NiSi [Pnma], MnP-type structure, axes b < a < c, in shear on (001) along [010], other stresses relaxed by r²SCAN -> shortest Ni-Ni distance (among the unstrained crystal's neighbours, at the highest stress) 2.61 Å, longest Ni-Ni distance (among the unstrained crystal's neighbours, at the highest stress) 2.96 Å, shortest Si-Si distance (among the unstrained crystal's neighbours, at the highest stress) 2.55 Å, longest Si-Si distance (among the unstrained crystal's neighbours, at the highest stress) 2.77 Å, shortest Ni-Si distance (among the unstrained crystal's neighbours, at the highest stress) 2.27 Å, longest Ni-Si distance (among the unstrained crystal's neighbours, at the highest stress) 2.42 Å
AlF2I(ads) → AlFI(ads) + F(ads) on Al-terminated γ-TiAl(110) by harmonic transition-state theory on r2SCAN+rVV10//rev-vdW-DF2 (remark: the same calculation in rev-vdW-DF2 missed its lab check on barriers; the slab's lower magnetic state isn't used) -> log10 of the forward rate constant in s⁻¹ (200 °C) 5.0, log10 of the forward rate constant in s⁻¹ (300 °C) 6.4, log10 of the forward rate constant in s⁻¹ (400 °C) 7.4, log10 of the backward rate constant in s⁻¹ (300 °C, per site at unit coverages) 10.4, log10 of the reaction probability per collision from the gas (300 °C) 0.0
aqueous conversion of [Cu(H2NSO3)(H2O)3] (roughly tetrahedral, singlet, ligand bound by 1 amide N) to [Cu(H2NSO3)(H2O)] (linear, singlet, ligand bound by 1 amide N), balanced by liquid water; ligand, in any protonation state: sulfamate by ωB97M-V/SMD//B3LYP-D4 with no outer waters (remark: not checked against measurements) -> standard Gibbs energy change at 25 °C -5.7 kJ/mol
amorphous InGaZnO4 (a-InGaZnO4), O atom (bonded to 2 Ga and 2 Zn; 2.69 Å from the defect) at an O vacancy holding two H (charge 0; as two H on metals; the missing O was bonded to 2 In, 1 Ga and 1 Zn; nearest metals Ga at 2.1 Å, In at 2.2 Å, Zn at 2.3 Å, In at 2.5 Å and Zn at 3.2 Å) by HSE06 on r2SCAN geometries (remark: such values missed their lab check; a learned potential made the glass) -> quadrupole coupling C_Q of ¹⁷O 3.08 MHz